| Compound | Space group | System | Theory | Remark | Result |
|---|---|---|---|---|---|
| HfVO4 | P4/mmm, tetragonal | - | DFT (PBEsol) | - | E_form -2.8 eV atom⁻¹ |
| Sc2InN3 | P-3m1, trigonal | (10-10)-plane biaxial strain: +2%, cell clamped out of plane | DFT (r2SCAN) | - | lowest ω_opt(Γ) (< 0 if imaginary) 70.33 cm^-1; average high-frequency dielectric constant 8.632; orientationally averaged refractive index in the long-wavelength limit 2.938 |
| MnRh6Co | P-6m2, hexagonal | - | DFT (PBEsol) | - | D(E) averaged from about 0.2 eV below to about 0.2 eV above EF 1.415 states/eV per atom; spin polarization ratio near the Fermi energy -18.63 %; maximum site-projected spin moment 2.920 μ_B |
| NbSe2 | - | sheet, -1.5% biaxial strain in its plane | DFT (PBE) | - | D(E) averaged from about 0.2 eV below to about 0.2 eV above EF 0.889 states/eV per atom; E_strained − E_unstrained 6.333 meV atom⁻¹; mean normal membrane stress (tension positive) -1.890 N/m |
| HfTiVN3 | I4mm, tetragonal | -2.4% equibiaxial strain in (001) | DFT (PBEsol) | - | average volume per atom 10 Å³/atom |
| AgCu2Ge | Pm, monoclinic | [010] axis strained uniaxially by -3% | DFT (r2SCAN) | doubtful | E_strained − E_unstrained 2.918 meV atom⁻¹ |
| WGeSi2O8 | C2/m, monoclinic | [010] axis strained uniaxially by -0.5% | DFT (PBE) | - | average volume per atom 10 Å³/atom |
| CuAlSiSe4 | I-4 | - | PET-OMat-S (machine-learned potential) | - | G_VRH 27.36 GPa; Young's modulus (Voigt–Reuss–Hill average) 67.17 GPa; C11 63.35 GPa; C12 28.09 GPa; C13 30.03 GPa; C33 66.93 GPa |